Calculations on gaseous SnH2Me2 (name: dihydridodimethyltin) with binary-encounter-Bethe (BEB) theory on Hartree-Fock orbitals with an ωB97M-V threshold (remark: this method missed its lab check) yield a peak value of the total electron ionisation cross-section Q_ion of 10.7 Å².
Calculations on an In atom (bonded to 6 O; to 5 O without the defect; 2.73 Å from the defect) at an O vacancy holding one H (charge +1; as H on metal; the missing O was bonded to 2 In and 1 Zn; nearest metals In at 2.1 Å, Zn at 2.5 Å, Zn at 2.6 Å, In at 2.7 Å and Zn at 3.2 Å) in amorphous mixed oxide of indium, gallium and zinc in the atomic proportions 2:1:2 with r²SCAN (remark: such values missed their lab check, which had only other elements; a learned potential made the glass) yield a ¹¹⁵In quadrupolar coupling constant C_Q of 301 MHz and a quadrupolar asymmetry parameter ηQ of 0.51.
Calculations on Pd atom adsorbed on the surface of a freestanding 1T-PtS2 monolayer with rev-vdW-DF2 (remark: not checked against measurements) yield a binding energy of the free neutral atom to the sheet (positive if bound) of 2.45 eV.
With RPBE//r2SCAN+rVV10, we obtain for the etch reaction CuO(s) + 2 HCl(g) + 2 PMe3(g) → CuCl2(PMe3)2(g) + H2O(g) of bulk CuO [P21/c] (remark: only r2SCAN+rVV10 has a lab check's verdict; r2SCAN+rVV10 distorts this crystal's cell) an energy change of the overall reaction per etched atom of -2.38 eV.
Calculations on the aqueous cleavage of the Ga-P bond of Ga(OH)2(H2O)-PH2 (a cluster model of GaP) by H3PO4 (2 further explicit waters, etchant at 1 mol/L, a path on which the metal first binds the new group) with r2SCAN-D4/SMD//B3LYP-D4 (remark: this method missed its lab check; the change with temperature is unreliable; the metal has fewer neighbors than in many solids, so may react far more easily than its film; the metal may hold too few waters; ωB97M-V's barriers on metals are below measured ones) yield a decadic logarithm of the Eyring–Polanyi rate per bond in s⁻¹ at 80 °C with etchant at 1 mol dm⁻³ of 5.5 and a decadic logarithm of the Eyring–Polanyi rate per bond in s⁻¹ at 160 °C with etchant at 1 mol dm⁻³ of 6.8.
With r²SCAN, we obtain for an In atom (bonded to 5 O; 2.84 Å from the defect) at interstitial H (charge +1; as a hydroxyl; nearest metals In at 2.5 Å, In at 2.6 Å, In at 2.6 Å, In at 2.8 Å and In at 3.1 Å) in amorphous In-Ga-Zn oxide (In:Ga:Zn = 10:1:1) (remark: such values missed their lab check, which had only other elements; a learned potential made the glass; includes a lasting rearrangement of the glass) a ¹¹⁵In quadrupolar coupling constant C_Q of 108 MHz and a quadrupolar asymmetry parameter ηQ of 0.60.
With RPBE on rescaled r2SCAN geometries, we obtain for the substitutional Al-Cl pair (both on Mo sites) in Mo [Im-3m] (separated by 4.15 Å, their lattice sites by 4.46 Å, 2 host atoms adjacent to both, 108-site supercell) (remark: the same calculation in r2SCAN missed its lab check on indium's pairs in Cu and Ag; may not be converged with the k-mesh) a binding energy Eb (positive values indicate an attractive interaction) of 0.015 eV.
With HISS, we obtain for a Si vacancy decorated with H near the interface of a SiO2 overlayer on the polar faces of 4H-SiC (in the 4H-SiC, 0.7 Å away from interface 1 with SiO2, Si face (0001)) (remark: one site in one model; the defect moves or rebonds away from this site; includes a wider rearrangement of the stack; the passivant doesn't stay bonded at the defect; its depth differs with its charge; not checked against measurements) a binding energy Eb referenced to an isolated H atom, positive for a bound state, with the defect charge unchanged at +2 of 1.91 eV and an energy required to remove the bound H as a free atom when the Fermi level lies at the 4H-SiC valence band maximum (VBM) of 3.21 eV.